Computed values

Q: What does rev-vdW-DF2 give for a neutral tungsten vacancy in hexagonal tungsten(IV) oxide (P6_3/mmc) (24 atoms/cell)?
A: The calculated occupied-unoccupied gap is 0.000 eV.

Q: What does DFT-PBEsol give for a neutral interstitial lithium atom in trigonal YScN2 (P3m1) (36 atoms/cell)?
A: The calculated occupied-unoccupied gap is 0.000 eV.

Task: estimate the PBE0@PBE result for a tin-for-magnesium substitution in trigonal Mg2ZnO3 (P-3m1) (+1.2% biaxial strain in the (0001) plane (cubic {111}), 1 in 8 substituted).
Answer: calculated occupied-unoccupied gap 2.488 eV

Task: estimate the DFT-PBE result for P substituting for S (next to 1 Cd and 3 Hg) in CdHgS2 (P3m1) (1 in 18).
Answer: calculated occupied-unoccupied gap 0.000 eV and calculated widest gap in the density of states around EF 0.232 eV

Q: What does DFT (LDA) give for an oxygen-for-nitrogen substitution (site 4 of 4) in rhombohedral In5AlN6 (R3) (16.7% O doping)?
A: The calculated occupied-unoccupied gap is 0.000 eV.

Q: What does DFT-PBE give for an indium-for-cadmium substitution in orthorhombic ordered Cd0.5Zn0.5O (Pmm2) ((100) biaxial strain ε∥ = +1% (ordered-cell indexing), 10% In)?
A: The calculated occupied-unoccupied gap is 0.000 eV.

Q: What does DFT-PBE give for a neutral selenium vacancy (site 4 of 5) in trigonal Hf3SSe5 (P3m1) (36 atoms/cell) (remark: doubtful: the moment doesn't fit the electron count, so bands are partly filled on this k-mesh)?
A: The calculated occupied-unoccupied gap is 0.000 eV.

Q: What does DFT-PBEsol give for rhombohedral cobalt monosilicide (R3) (+1.6% biaxial strain in the (111) plane)?
A: The calculated occupied-unoccupied gap is 0.000 eV.